r2SCAN+rVV10 and r2SCAN gives tetragonal Cu2HgI4 (P-42m, tetragonal) an elastic constant (C11) of 35.4 GPa, an elastic constant (C12) of 24.6 GPa, an elastic constant (C13) of 21.8 GPa, an elastic constant (C33) of 32.1 GPa, an elastic constant (C44) of 11.8 GPa and an elastic constant (C66) of 15.6 GPa.
r2SCAN+rVV10 and r2SCAN gives monoclinic CuCdAlTe3 (Cm, monoclinic) an elastic constant (C11) of 89.6 GPa, an elastic constant (C12) of 30.4 GPa, an elastic constant (C13) of 37.8 GPa, an elastic constant (C22) of 85.1 GPa, an elastic constant (C23) of 39.7 GPa and an elastic constant (C33) of 80.3 GPa.
PBEsol+U gives rhombohedral SnTa3(PO4)6 (R3, rhombohedral) an elastic constant (C11) of 140 GPa, an elastic constant (C12) of 33.2 GPa, an elastic constant (C13) of 48.3 GPa, an elastic constant (C33) of 65.7 GPa, an elastic constant (C44) of 44.3 GPa and an elastic constant (C14) of -9.5 GPa.
r2SCAN+rVV10 and r2SCAN gives monoclinic In3AsP2 (Cc, monoclinic) an elastic constant (C46) of -10.7 GPa.
r²SCAN gives monoclinic ordered RuAs0.5P1.5 (Pm, monoclinic) an elastic constant (C46) of -1.2 GPa.
r²SCAN gives monoclinic Cs3VO(CO3)(O2)2 (Cm, monoclinic) an elastic constant (C46) of -1.0 GPa.
r²SCAN gives CuZn2AlSe4 (I-42m) an elastic constant (C11) of 93.8 GPa, an elastic constant (C12) of 54.7 GPa, an elastic constant (C13) of 56.4 GPa, an elastic constant (C33) of 94.6 GPa, an elastic constant (C44) of 42.4 GPa and an elastic constant (C66) of 41.9 GPa.
r²SCAN gives tetragonal Rb4CdV5O15Cl (P4, tetragonal) an elastic constant (C16) of 1.2 GPa.